DFT results

1. BaY2O4 (Fd-3m): r2SCAN+D3(BJ)-ATM volume 17.5 Å³ per atom
2. TiPdNiGa (F-43m, #216): HSE12s volume 13.7 Å³ per atom
3. Sn5Ge2Si3 (R3m, #160): OFR2 volume 27.5 Å³ per atom
4. Co2Al2Ge (P-3m1, #164): BEEF-vdW volume 13.7 Å³ per atom
5. Rb2PdH6 (Fm-3m, #225): r2SCAN+D3(BJ)-ATM volume 16.8 Å³ per atom
6. MgIr2Ga (Fm-3m): HSE12 volume 13.9 Å³ per atom
7. Zn4SSe3 (P3m1, #156), -0.5% biaxial strain in the (0001) plane: r²SCAN volume 21.8 Å³ per atom
8. Rb3K3Hg3Te2Se (Imm2): BEEF-vdW volume 39.6 Å³ per atom
9. Sc2PbGe (Pm): LDA volume 21.0 Å³ per atom
10. Ti4MoWC4 (Pm, #6), -1.5% biaxial strain in the (001) plane: r²SCAN volume 11.4 Å³ per atom
11. GeZr2O6 (Cm, #8): r2SCAN+D3(BJ) volume 12.4 Å³ per atom
12. CuAgMnSiTe4 (I-4, #82): PET-OMat-S (machine-learned potential) volume 29.3 Å³ per atom